PBE+D3(BJ) predicts that MoRe3S5Se3 in Pm, No. 6 (remark: doubtful: the cell and its end members may not have kept one structure) has a mixing energy relative to Mo4S5Se3 and Re4S5Se3 in the Pm structure of 20.88 meV atom⁻¹.